First-principles data

* tetragonal V4Mo4Cr (I4/mmm, tetragonal): r2SCAN magnitude of the Cr quadrupole coupling constant 3.56 MHz, position of the highest-frequency peak in the chromium NQR spectrum 1.78 MHz